First-principles data

| Crystal | Symmetry | System | Method | Result |
|---|---|---|---|---|
| (110)-oriented As1 Bi1 Ga2 surface | I$\bar{4}$2d | thickness t = 19.1 Å | EV93 | ionization energy 4.06 eV |
| Hf4 Mn1 | I4/m | - | LDA | density of states within about 0.4 eV of the Fermi level 1.070 states/eV per atom |
| Ti6GeSi2 | P-62m | (10-10) surface, 11.9 Å film | HSE06 | density of states within about 0.2 eV of the Fermi level 0.502 states/eV per atom |
| (110)-oriented Cu2 Hf1 S3 surface | C2/m | thickness t = 10.8 Å | PBEsol | ionization energy 5.47 eV |
| (111)-oriented B1 Ca2 Rh6 surface | Fm$\bar{3}$m | thickness t = 14.0 Å | BEEF-vdW | density of states within about 0.2 eV of the Fermi level 0.793 states/eV per atom |
| Ge1 Ni6 Pt1 | P$\bar{6}$m2 | - | r2SCAN | density of states within about 0.4 eV of the Fermi level 1.083 states/eV per atom; spin polarisation near the Fermi level -53.86 %; largest spin moment on one atom 0.530 μB |
| Ti3Sn | Pm-3m | Sb substituting for Sn, 1 in 8 | LDA | density of states within about 0.4 eV of the Fermi level 1.542 states/eV per atom |
| Ba2 Ca1 Sr1 Te4 | P2/m | As substitutional on Te (next to 3 Ba, 2 Ca and 1 Sr), 6.25% As doping | optPBE-vdW | net spin moment of the cell 0.997 μB; largest spin moment on one atom 0.282 μB |
| Hf3 In1 Ti1 | Cmcm | Ta substitutional on Hf (site 2 of 3), 8.33% Ta doping | r2SCAN | density of states within about 0.4 eV of the Fermi level 0.900 states/eV per atom |
| Y2Tl2SSe3 | P3m1 | neutral S vacancy, 32-atom cell, from the pure elements | PBEsol | formation energy 4.05 eV |
| PuBr3-type NdBr$_3$ | - | - | rVV10+U | net magnetic moment 0.75 μB/atom |
| Al2 Co2 Ti1 | R3m | - | BLYP | density of states within about 0.2 eV of the Fermi level 0.943 states/eV per atom; spin polarisation near the Fermi level -20.15 %; largest spin moment on one atom 0.669 μB |